DFT results

* Al2 Mn1 (P4/mmm, #123): r2SCAN second-order elastic constant C12 -11.42 GPa, second-order elastic constant C13 28.51 GPa, second-order elastic constant C33 298.2 GPa, second-order elastic constant C44 66.65 GPa, maximum atom-resolved spin moment 2.232 μ_B, Poisson's ratio νH in the Hill approximation 0.187